First-principles data

* In6GaSn2 (C2/m): PBEsol (remark: doubtful) density of electronic states g(E) within roughly 0.2 eV on either side of the Fermi level 0.412 states/eV per atom